First-principles data

Calculations on a two-dimensional crystal of InGa3Se3S with r2SCAN+D3(BJ) (remark: doubtful) yield an electron affinity χ of 3.82 eV. With r2SCAN+D3(BJ), we obtain for the (100) surface of monoclinic K2CdSnS4 (C2) (17.7 Å slab) an electron affinity χ of 3.78 eV. With r2SCAN+rVV10, we obtain for the (100) surface of θ-Al2O3 (C2/m) (22.9 Å film) an electron affinity χ of 1.93 eV. Measurements on Al2O3 (phase not stated) find an electron affinity of 1.92 eV. With DFT-PBEsol, we obtain for the (100) surface of Cs3AgF4 (Immm) (6.0 Å film) an electron affinity χ of 1.79 eV.